Calculated properties

| Crystal | System | Method | Remark | Intrinsic coercive field from the path's steepest slope (forward) [MV/cm] | Intrinsic coercive field from the path's steepest slope (backward) [MV/cm] |
|---|---|---|---|---|---|
| polar orthorhombic (Pca21) HfO2 with Al on 6.25% of the cation sites and compensating vacancies on 1.56% of the O sites, with the dopants filling adjacent cation planes in turn, normal to the polar phase's c axis | stress-free, Hf30Al2O63 cell, uniform polarization reversal with the polar and spacer layers swapping roles | LDA | the same calculation in r2SCAN+rVV10 missed its lab check; another path to the same state is lower; real films switch at far lower fields | 18.9 | 14.7 |
| polar orthorhombic (Pca21) Hf$_{0.5}$Zr$_{0.5}$O$_2$ with La on 6.25% of the cation sites and compensating vacancies on 1.56% of the O sites | (111) film with ε$_{xx}$ = ε$_{yy}$ = -3% in the film plane, one Hf$_{15}$Zr$_{15}$La$_2$O$_{63}$ SQS supercell, homogeneous reversal via space group Pbcm, O atoms traversing the cation planes | LDA | the same calculation in r2SCAN+rVV10 missed its lab check; real films switch at far lower fields | 14.0 | 14.0 |
| polar orthorhombic (Pca21) ZrO$_2$ with Gd on 6.25% of the cation sites and compensating vacancies on 1.56% of the O sites | (111) film with ε$_{xx}$ = ε$_{yy}$ = +2% in the film plane, one Zr$_{30}$Gd$_2$O$_{63}$ SQS supercell, homogeneous reversal via space group Pbcm, O atoms traversing the cation planes | LDA | the same calculation in r2SCAN+rVV10 missed its lab check; real films switch at far lower fields | 17.2 | 17.1 |
| polar orthorhombic (Pca21) HfO$_2$ with Mg on 3.12% of the cation sites and compensating vacancies on 1.56% of the O sites | (111) film, 0% biaxial strain, Hf$_{31}$MgO$_{63}$ SQS cell, homogeneous polarization switching via the tetragonal phase | PBEsol | the same calculation in r2SCAN+rVV10 missed its lab check; the tetragonal structure is distorted; real films switch at far lower fields | 16.3 | 15.5 |
| polar orthorhombic (Pca21) ZrO2 with Ta on 12.5% of the cation sites and compensating vacancies on 3.12% of the cation sites | stress-free, one quasi-random Zr27Ta4O64 cell, uniform polarization reversal with oxygen crossing the cation planes, through Pbcm | r2SCAN | the same calculation in r2SCAN+rVV10 missed its lab check; real films switch at far lower fields | 15.7 | 16.5 |
| polar orthorhombic (Pca21) Hf0.5Zr0.5O2 with Cr on 6.25% of the cation sites and compensating vacancies on 1.56% of the O sites | stress-free, one quasi-random Hf15Zr15Cr2O63 cell, uniform polarization reversal with the polar and spacer layers swapping roles | r2SCAN+rVV10 | this method missed its lab check; another path to the same state is lower; real films switch at far lower fields | 14.7 | 9.1 |
| Y,Ta-codoped polar orthorhombic ZrO$_2$ (Pca2₁) with 6.25% Y and 6.25% Ta on the cation sites | (001) film, 0% biaxial strain, Zr$_{28}$Y$_2$Ta$_2$O$_{64}$ SQS cell, homogeneous polarization switching via the tetragonal phase | PBEsol | the same calculation in r2SCAN+rVV10 missed its lab check; probably an upper bound; real films switch at far lower fields | 10.2 | 9.2 |
| HfO$_2$:Ti (Pca2₁, Ti on 6.25% of cation sites) | (001) film, -1% biaxial strain, Hf$_{30}$Ti$_2$O$_{64}$ SQS cell, homogeneous polarization switching via the tetragonal phase | r2SCAN | the same calculation in r2SCAN+rVV10 missed its lab check; real films switch at far lower fields | 16.3 | 19.2 |